Calculated properties

HSE06 on r²SCAN geometries predicts that the recoil ejection of Sb from the surface of pristine GaSb(110) (outermost Sb atom with 3 Sb-Ga bonds to the surface, recoil along the outward surface normal, 1.58 nm² cell, 0 K) (remark: not checked against measurements) has a vertical dissociation energy for removing a neutral antimony atom at fixed geometry of 5.25 eV. r²SCAN gives the recoil ejection of HfCl from the surface of m-HfO₂(1̄11) (bare, then O exchanged for 2 Cl, 1.5/nm²) (HfCl with its bridging ligands kicked collectively along the outward normal, 6 Hf–O + 1 Hf–Cl + 1 Cl–Hf bonds to the surface, Hf depth 2.49 Å below the top atom, cell area 1.31 nm², 0 K) (remark: not checked against measurements) a frozen-geometry removal energy E_rem of neutral HfCl of 21.60 eV. RPBE on r²SCAN geometries gives the recoil ejection of Cl from the surface of reconstructed amorphous InGaZnO₄ with OH, plus 1.7 HCl per nm² (outermost Cl atom with 1 Cl-Ga bond to the surface, recoil along the outward surface normal, 1.16 nm² cell, 0 K) (remark: not checked against measurements; a learned potential made the glass) a vertical dissociation energy for removing a neutral chlorine atom at fixed geometry of 4.16 eV. HSE06 on r²SCAN geometries gives the recoil ejection of H from the surface of hydroxylated α-Al₂O₃(0001) with bridging OH at 15.3 per nm² (outermost H atom with 1 H-O bond to the surface, recoil along the outward surface normal, 1.37 nm² cell, 0 K) (remark: not checked against measurements) a vertical dissociation energy for removing a neutral hydrogen atom at fixed geometry of 5.06 eV. r²SCAN+rVV10 on r²SCAN geometries predicts that the recoil ejection of O from the surface of initially bare cubic TaN(100), then modified (added O: 5.2 per nm²) (outermost O atom with 2 O-Ta bonds to the surface, recoil along the outward surface normal, 0.77 nm² cell, 0 K) (remark: not checked against measurements; r2SCAN probably overstates the slab's magnetism) has a vertical dissociation energy for removing a neutral oxygen atom at fixed geometry of 8.12 eV. PBEsol on r²SCAN geometries gives the recoil ejection of TiO3 from the surface of clean TiN(100) after replacing N with 2 O at 2.8 nm⁻² (TiO₃ kicked as a unit along the outward surface normal, shared ligands included, bound by 3 Ti-N and 8 O-Ti bonds, Ti 1.64 Å below the topmost atom, 0.71 nm² supercell, T = 0 K) (remark: not checked against measurements) a frozen-geometry removal energy E_rem of neutral TiO₃ of 16.31 eV. r²SCAN gives the recoil ejection of SiF(NH2)2 from the surface of NH₂- and NH-bearing amorphous Si₃N₄ in reconstructed form, with HF added at 5.2 per nm² (outward momentum normal to the surface imparted to the entire SiF(NH₂)₂ moiety, attached via 1 Si–N bond with its Si lying 1.87 Å beneath the topmost atom, 1.16 nm² simulation cell, 0 K) (remark: not checked against measurements; a learned potential made the glass) a frozen-geometry removal energy E_rem of neutral SiF(NH₂)₂ of 5.51 eV. HSE06 on r²SCAN geometries gives the recoil ejection of GeCl from the surface of Si0.5Ge0.5(100)-(2×1), with one H on each dimer atom, then modified (H replaced by Cl: 6.5 per nm²) (kick along the outward normal to the group GeCl as a whole, which has 3 Ge-Si bonds to the surface and whose Ge lies 2.09 Å below the highest atom, 1.22 nm² cell at 0 K) (remark: not checked against measurements) a frozen-geometry removal energy E_rem of neutral GeCl of 5.47 eV. RPBE on r²SCAN geometries predicts that the recoil ejection of S from the surface of bare zinc-blende ZnS(110) (S atom 2.05 Å below the topmost atom, with 4 S-Zn bonds to the surface, recoil along the outward surface normal, 1.22 nm² cell, 0 K) (remark: not checked against measurements) has a vertical dissociation energy for removing a neutral sulfur atom at fixed geometry of 6.25 eV. r²SCAN gives the recoil ejection of N from the surface of pristine Cu(110) after an uptake of 16.7 N atoms nm⁻² (N atom 0.05 Å below the topmost atom, with 4 N-Cu bonds to the surface, recoil along the outward surface normal, 0.72 nm² cell, 0 K) (remark: this method missed its lab check on differences between elements' cohesive energies) a vertical dissociation energy for removing a neutral nitrogen atom at fixed geometry of 5.63 eV. RPBE on r²SCAN geometries predicts that the recoil ejection of O from the surface of fluorinated anatase TiO2(101), with 5.2 terminal F and 5.2 bridging F per nm² (O atom 1.99 Å below the topmost atom, with 3 O-Ti bonds to the surface, recoil along the outward surface normal, 1.16 nm² cell, 0 K) (remark: not checked against measurements) has a vertical dissociation energy for removing a neutral oxygen atom at fixed geometry of 7.80 eV. HSE06 on r²SCAN geometries predicts that the recoil ejection of Zr from the surface of hydroxylated monoclinic ZrO2(-111), with 4.5 bridging OH per nm² (kick along the outward normal to the Zr atom, which has 6 Zr-O bonds to the surface and lies 2.05 Å below the highest atom, 1.33 nm² cell at 0 K) (remark: not checked against measurements; the free atom's calculated spin isn't the real one's) has a vertical dissociation energy for removing a neutral zirconium atom at fixed geometry of 23.75 eV. RPBE on r²SCAN geometries predicts that the recoil ejection of H from the surface of AlN(10-10), with one NH2 on each top Al and one H on each top N (kick along the outward normal to the H atom, which has 1 H-N bond to the surface and is outermost, 0.93 nm² cell at 0 K) (remark: not checked against measurements) has a vertical dissociation energy for removing a neutral hydrogen atom at fixed geometry of 4.88 eV. RPBE on r²SCAN geometries predicts that the recoil ejection of ZnF from the surface of fluorinated wurtzite ZnO(0001), with 5.6 bridging F per nm² (ZnF with its bridging ligands kicked collectively along the outward normal, 3 Zn–O + 1 Zn–F + 2 F–Zn bonds to the surface, Zn depth 1.10 Å below the top atom, cell area 1.08 nm², 0 K) (remark: not checked against measurements) has a frozen-geometry removal energy E_rem of neutral ZnF of 6.30 eV. r²SCAN+rVV10 on r²SCAN geometries gives the recoil ejection of WO from the surface of pristine W(110) after an uptake of 3.5 O atoms nm⁻² (kick along the outward normal to the group WO as a whole with ligands that it shared with its neighbours, which has 10 W-W and 2 O-W bonds to the surface and whose W lies 1.15 Å below the highest atom, 0.85 nm² cell at 0 K) (remark: the same calculation in r2SCAN missed its lab check on differences between elements' cohesive energies) a frozen-geometry removal energy E_rem of neutral WO of 13.54 eV. r²SCAN+rVV10 on r²SCAN geometries predicts that the recoil ejection of Cl from the surface of (100) germanium substrate, originally bare with buckled dimers in a p(2×2) pattern, that has taken up 3.1 × 10¹⁴ HCl/cm² (outermost Cl atom with 1 Cl-Ge bond to the surface, recoil along the outward surface normal, 1.28 nm² cell, 0 K) (remark: the same calculation in r2SCAN missed its lab check on differences between elements' cohesive energies) has a vertical dissociation energy for removing a neutral chlorine atom at fixed geometry of 3.72 eV. PBEsol on r²SCAN geometries gives the recoil ejection of SiF from the surface of fluorine-modified silicon (100) (starting surface: clean, p(2×2) asymmetric dimers, amount added: 5.1 atoms/nm²) (whole SiF group kicked along the outward surface normal, 3 Si–Si bonds to the surface, group's Si atom 1.51 Å below the topmost atom, 1.18 nm² cell, 0 K) (remark: the same calculation in r2SCAN missed its lab check on differences between elements' cohesive energies) a frozen-geometry removal energy E_rem of neutral SiF of 6.02 eV. r²SCAN predicts that the recoil ejection of Mo from the surface of initially bare Mo(100), then modified (added N: 5.1 per nm²) (kick along the outward normal to the Mo atom, which has 9 Mo-Mo and 2 Mo-N bonds to the surface and lies 0.44 Å below the highest atom, 0.79 nm² cell at 0 K) (remark: this method missed its lab check on differences between elements' cohesive energies) has a vertical dissociation energy for removing a neutral molybdenum atom at fixed geometry of 7.63 eV. RPBE on r²SCAN geometries gives the recoil ejection of GaCl from the surface of initially bare GaAs(110), then modified (added Cl: 3.0 per nm²) (kick along the outward normal to the group GaCl as a whole with ligands that it shared with its neighbours, which has 3 Ga-As and 1 Cl-Ga bonds to the surface and whose Ga lies 1.91 Å below the highest atom, 1.35 nm² cell at 0 K) (remark: not checked against measurements) a frozen-geometry removal energy E_rem of neutral GaCl of 3.53 eV. RPBE on r²SCAN geometries gives the recoil ejection of F from the surface of clean MgO(100) after replacing O with 2 F at 0.7 nm⁻² (outermost F atom with 2 F-Mg bonds to the surface, recoil along the outward surface normal, 1.41 nm² cell, 0 K) (remark: not checked against measurements) a vertical dissociation energy for removing a neutral fluorine atom at fixed geometry of 6.53 eV. r²SCAN predicts that the recoil ejection of Ru from the surface of pristine Ru(0001) after an uptake of 1.3 O atoms nm⁻² (out-of-plane outward kick to Ru, surface bonds 9 Ru-Ru and 1 Ru-O, 1.09 Å below the highest atom, 0.76 nm² cell, T 0 K) (remark: this method missed its lab check on differences between elements' cohesive energies) has a vertical dissociation energy for removing a neutral ruthenium atom at fixed geometry of 8.38 eV. r²SCAN+rVV10 on r²SCAN geometries gives the recoil ejection of AlBr from the surface of pristine Al(110) after an uptake of 4.4 Br atoms nm⁻² (kick along the outward normal to the group AlBr as a whole with ligands that it shared with its neighbours, which has 7 Al-Al and 1 Br-Al bonds to the surface and whose Al lies 2.40 Å below the highest atom, 0.90 nm² cell at 0 K) (remark: the same calculation in r2SCAN missed its lab check on differences between elements' cohesive energies) a frozen-geometry removal energy E_rem of neutral AlBr of 2.96 eV. PBEsol on r²SCAN geometries predicts that the recoil ejection of SiF(OH) from the surface of HF-modified α-quartz SiO₂(0001) (initially bare, siloxane-bridged, 3.5 HF/nm²) (center-of-mass impulse on SiF(OH) along the outward normal, with its Si atom 2.08 Å below the highest atom and 2 Si-O bonds to the substrate, cell area 1.44 nm², T = 0 K) (remark: not checked against measurements) has a frozen-geometry removal energy E_rem of neutral SiF(OH) of 11.05 eV.